Simulation summary

HSE06 gives ThHf3Zr4TeS23 (space group Pm, No. 6) (carriers: holes) a smallest principal hole effective mass (HSE06) of 0.19 m_e, an assured DOS mass md* for holes from HSE06 of 1.33 m_e, a Nv*K* for holes (HSE06) of 3.9, an assured valence-band Fermi surface complexity factor Nv*K* from HSE06 of 3.9 and a smallest HSE06 direct gap between the top two valence bands near the band edge of 0.82 eV.